First-principles data

At the r2SCAN with independent particles and HSE06's gap, at long wavelengths level, spinel zinc indate (No. 227) shows an IPA birefringence Δn(0) in the static limit of 0.000 and a long-wavelength refractive index (IPA) of 1.96. At the r2SCAN with independent particles and HSE06's gap, at long wavelengths level, Cu2CdO4 (I41/a) shows an IPA birefringence Δn(0) in the static limit of 0.594 and a long-wavelength refractive index (IPA) of 2.80.